First-principles data

Calculations on a film with its surfaces parallel to the (10-10) planes of BaGa5 (about 8 Å thick, with Al for the outermost Ga) with DFT (r2SCAN) (remark: doubtful) yield an electronic DOS in a window of about ±0.2 eV centered on the Fermi energy of 0.270 states/eV per atom.
With DFT (r2SCAN), we obtain for ScCuSSe (100) (C2/m) (18.6 Å film) a surface formation energy of 0.4 J m⁻².
Calculations on a film with its surfaces parallel to the (10-10) planes of Nb2RuAl3 (about 13 Å thick (on the ordered crystal's own axes), with Ge for the outermost Al) with DFT (r2SCAN) yield a workfunction of 4.0 eV.
With GFN1-xTB (tight binding), we obtain for GaAl2PAs2 (C2/m) an atomic volume of 17 Å^3/atom.
With MVS, we obtain for TiMnRuSn (110) (F-43m) (6.5 Å film) (remark: doubtful) a workfunction of 4.4 eV.
With HSE06+D3(BJ), we obtain for a freestanding sheet of tantalum ditelluride (P-6m2) (1 layer) an electronic DOS in a window of about ±0.2 eV centered on the Fermi energy of 0.739 states/eV per atom.
With r2SCAN+SOC, we obtain for neutral H_i in ScHf3Ir12 (P4/mmm) (32-atom cell) an electronic DOS in a window of about ±0.4 eV centered on the Fermi energy of 0.724 states/eV per atom.
Calculations on Ru2CoAl3 (I4/mmm) with SevenNet-0 (machine-learned potential) yield a polycrystalline shear modulus in the Voigt-Reuss-Hill approximation of 58.01 GPa, a Young's modulus (Voigt–Reuss–Hill average) of 157.4 GPa, a C11 of 270.0 GPa, a C12 of 129.2 GPa, a C13 of 153.0 GPa and a C33 of 235.9 GPa.
Calculations on Ru2PtAl3 (101) (P4/mmm) (11.4 Å film) with SCAN+rVV10 (remark: doubtful) yield an electronic DOS in a window of about ±0.2 eV centered on the Fermi energy of 0.471 states/eV per atom.
Calculations on CaLi4AsP (P2/m) with DFT-PBEsol yield a mean interatomic distance between phosphorus and its 10 nearest neighbouring atoms of 2.743 Å and a mean interatomic distance between arsenic and its 10 nearest neighbouring atoms of 2.772 Å.
With DFT (LDA), we obtain for TaTi2Fe3As3 (Amm2) an electronic DOS in a window of about ±0.4 eV centered on the Fermi energy of 0.853 states/eV per atom.
With MACE-MPA-0 (machine-learned potential), we obtain for Zr3TiAs4 (P3m1) a C44 of 113.2 GPa, a Poisson's ratio (Hill) of 0.222, a longitudinal wave velocity of the polycrystalline aggregate of 5.812 km/s, a S-wave velocity of the polycrystalline material of 3.474 km/s and a Debye temperature from elastic constants of 423.4 K.
With DFT-PBEsol, we obtain for Mg6Se4TeS (Cm) an electron effective mass m* of 0.20 m0.
Calculations on Cu3AgO4 (Pmmm) with OFR2 yield an electronic DOS in a window of about ±0.4 eV centered on the Fermi energy of 0.528 states/eV per atom.
Calculations on neutral Vac_Zr (12-fold site) in Zr4PdAg (P4/mmm) (24-atom cell) with r2SCAN+SOC yield an electronic DOS in a window of about ±0.4 eV centered on the Fermi energy of 0.798 states/eV per atom.
With OFR2, we obtain for neutral Sn_Ge in Sn7Ge2Si7 (P2) (32-atom cell, from the pure elements) (remark: doubtful: it includes the strain energy of another functional's geometry) an energy of formation of 0.0 eV.